The reaction [C6H5N]H* + HfCl4 → [C6H5N]HfCl3* + HCl at a full inhibitor layer of aniline (bound by aniline → C6H6N* + ½ H2; 2.7 per nm²), less one molecule per cell, on bare W(110) (1.48 nm² cell) was studied in r2SCAN+rVV10 (remark: not checked against measurements), where its overall energy change of reaction from isolated reactants to isolated products equals -0.94 eV.
The reaction O-H* + Ru(chd)(CO)3 → O-Ru(CO)3(chd·H)* (Ru(chd)(CO)3 = tricarbonyl(1,3-cyclohexadiene)ruthenium) on disordered RuO2 layer on Ru(0001), with 3.8 OH per nm² (a model of ruthenium's native oxide) (1.57 nm² cell) was studied in optB88-vdW//r2SCAN+rVV10 (remark: not checked against measurements; its electronic state is in doubt; one patch of a glass that a learned potential made; other bonds change too), where its ΔE_rxn (separated reactants → adsorbed products) equals -0.78 eV.
Within r2SCAN+rVV10, the reaction O-H* + Ni(dmap)2 → O-Ni(dmap)* + Hdmap (Ni(dmap)2 = bis(1-dimethylamino-2-propoxo)nickel) on methylated amorphous SiO2 with 2.8 × 10¹⁴ Si-CH3/cm² and 1.4 × 10¹⁴ OH/cm² (SiOCH model) (surface cell area 1.45 nm²) (remark: not checked against measurements; one patch of a glass that a learned potential made; the slab may have a lower form) is found to have a ΔE_rxn (separated reactants → adsorbed products) of -1.14 eV, an overall energy change of reaction from isolated reactants to isolated products of 0.22 eV and a reaction energy for desorption of the gaseous product of 1.36 eV.
The reaction HfCl4 → HfCl3* + Cl* at a full inhibitor layer of HCOOH (bound by HCOOH + OH* → CHO2* + H2O; 6.7 per nm²) on amorphous HfO2 with 6.7 OH/nm² (surface cell area 1.19 nm²) was studied in ωB97M-V//r2SCAN+rVV10 (remark: not checked against measurements; one patch of a glass that a learned potential made; other bonds change too), where its ΔE_rxn (separated reactants → adsorbed products) equals -0.23 eV.
Within rev-vdW-DF2//r2SCAN+rVV10, the reaction Ru(tmm)(CO)3 → Ru(tmm)(CO)2* + CO (Ru(tmm)(CO)3 = tricarbonyl(trimethylenemethane)ruthenium) at a full inhibitor layer of 3-hexyne (bound by hexyne + H* → C6H11*; 2.7 per nm²), less one molecule per cell, on amorphous WO3 with an OH density of 4.1 nm⁻², as a model of native W oxide (surface cell area 1.46 nm²) (remark: not checked against measurements; one patch of a glass that a learned potential made) is found to have a ΔE_rxn (separated reactants → adsorbed products) of 1.01 eV and an overall energy change of reaction from isolated reactants to isolated products of 1.02 eV.
The reaction [C12H28NSi]* + MoCl5 → Cl* + [C12H28NSi]MoCl4* at a full inhibitor layer of (dimethylamino)dimethyl(octyl)silane (bound by SiMe2(nOct)(NMe2) → SiC12H28N* + ½ H2; 2.6 per nm²) on clean Mo(110) (surface cell area 1.54 nm²) was studied in optB88-vdW//r2SCAN+rVV10 (remark: not checked against measurements), where its ΔE_rxn (separated reactants → adsorbed products) equals -1.50 eV.
Within HSE06-D3(BJ)//r2SCAN+rVV10, the reaction Ru(dmbd)(CO)3 → Ru(dmbd)(CO)2* + CO (Ru(dmbd)(CO)3 = tricarbonyl(2,3-dimethylbutadiene)ruthenium) on H/Si0.5Ge0.5(100)-(2×1) (two H per dimer, one on each atom) (surface cell area 1.22 nm²) (remark: not checked against measurements; one random arrangement of the alloy) is found to have a ΔE_rxn (separated reactants → adsorbed products) of 0.09 eV, an overall energy change of reaction from isolated reactants to isolated products of 0.26 eV and a reaction energy for desorption of the gaseous product of 0.17 eV.
Within rev-vdW-DF2//r2SCAN+rVV10, the reaction CCTBA → Co2(CO)5(C6H10)* + CO (CCTBA = dicobalt hexacarbonyl tert-butylacetylene) on a-Si3N4 surface bearing 4.3 NH2 groups and 4.3 NH groups per nm² (surface cell area 1.16 nm²) (remark: not checked against measurements; its edge-sharing tetrahedra may be unusually reactive; one patch of a glass that a learned potential made; the reference surface relaxed to a lower form; the slab has a lower form) is found to have a ΔE_rxn (separated reactants → adsorbed products) of -0.04 eV, an overall energy change of reaction from isolated reactants to isolated products of 0.17 eV and a reaction energy for desorption of the gaseous product of 0.22 eV.